DFT results

According to HSE06, the H–Sc complex (H_i–Sc_Al) in w-aluminum nitride (net spin 1 μB at charge 0 and 0 μB at charge -1) (remark: one charge is never the lowest (negative U); such values missed their lab check) has a relaxation energy in charge state 0, from the equilibrium geometry of charge state -1 of 1.03 eV, a Huang–Rhys factor S for relaxation in charge state 0 from the geometry of charge state -1 of 16, a ħΩ (charge 0, 0/-1 configuration coordinate) of 60 meV, a relaxation energy in charge state -1, from the equilibrium geometry of charge state 0 of 1.31 eV, a Huang–Rhys factor S for relaxation in charge state -1 from the geometry of charge state 0 of 18 and a ħΩ (charge -1, 0/-1 configuration coordinate) of 69 meV.